Computed values

DFT-r2SCAN run on silicon carbide in #216, (111) intrinsic stacking fault, n = 10×10²⁰ cm⁻³ (remark: not checked against measurements) finished: fault energy per unit area = 79.2 mJ/m²